DFT results

niobium-tin(110)/vanadium(110)
functional: r2SCAN+rVV10
interfacial work of separation: 4.89 J m-2
minimum interfacial distance: 2.42 Å
junction contact potential: -1.23 eV

tin telluride (100)/lead selenide (100)
functional: r2SCAN+rVV10
interfacial work of separation: 0.704 J m-2
minimum interfacial distance: 3.03 Å
interface dipole: 0.315 eV

ThRh₃(100)/BaPd(010)
functional: r2SCAN+rVV10
interfacial work of separation: 2.23 J m-2
minimum interfacial distance: 2.71 Å
junction contact potential: 2.71 eV

tantalum hemicarbide (0001)/Sr₃Ti₂O₇(001)
functional: r2SCAN+rVV10
remark: this method failed a lab check: work of separation
interfacial work of separation: 1.36 J m-2